{"compound": "Rb3CePu2O9", "space_group": "Cm", "method": "r²SCAN", "volume magnetization μ0M [T]": 0.23}
{"compound": "plutonium trifluoride", "space_group": "P6_3/mmc", "method": "r2SCAN+U", "volume magnetization μ0M [T]": 1.11}
{"compound": "Ni5PdS8", "space_group": "F-43m", "method": "r²SCAN", "volume magnetization μ0M [T]": 0.029, "P(EF) [%]": 54}
{"compound": "NbMn2Ni9", "space_group": "P4/mmm", "method": "r²SCAN", "volume magnetization μ0M [T]": 0.95, "P(EF) [%]": -18}
{"compound": "Zr3Fe8Ge", "space_group": "R3m", "method": "r²SCAN", "volume magnetization μ0M [T]": 1.08, "P(EF) [%]": -21}
{"compound": "PaPuV2O8", "space_group": "P1", "method": "r2SCAN+U", "volume magnetization μ0M [T]": 0.58}
{"compound": "SrCa2", "space_group": "P4/nmm", "method": "r²SCAN", "volume magnetization μ0M [T]": 0.032, "P(EF) [%]": -20}
{"compound": "ScZrFeNi", "space_group": "F-43m", "method": "r²SCAN", "volume magnetization μ0M [T]": 0.21, "P(EF) [%]": 39}
{"compound": "HfCo4Sn6", "space_group": "I-42m", "method": "r²SCAN", "volume magnetization μ0M [T]": 0.042, "P(EF) [%]": -10}
{"compound": "LiBaPuBr6", "space_group": "P-31c", "method": "r2SCAN+U", "volume magnetization μ0M [T]": 0.18}
{"compound": "Y2CuB4O10", "space_group": "P2_1/c", "method": "r²SCAN", "volume magnetization μ0M [T]": 0.075}
{"compound": "Ca4PuH10", "space_group": "R-3m", "method": "r²SCAN", "volume magnetization μ0M [T]": 0.35, "P(EF) [%]": -12}
{"compound": "Fe2MnAl", "space_group": "F-43m", "method": "r²SCAN", "volume magnetization μ0M [T]": 1.87, "P(EF) [%]": 21, "experiment": "Fe2MnAl (L2_1, Fm-3m): saturation moment per atom = 0.395 μB"}
{"compound": "TiW", "space_group": "Fd-3m", "method": "r²SCAN", "volume magnetization μ0M [T]": 0.30, "P(EF) [%]": -23}
{"compound": "Cr2TcAsO6", "space_group": "P1", "method": "r2SCAN+U", "volume magnetization μ0M [T]": 0.41}
{"compound": "Ni4RhPt4", "space_group": "I4/mmm", "method": "r²SCAN", "volume magnetization μ0M [T]": 0.62, "P(EF) [%]": -65}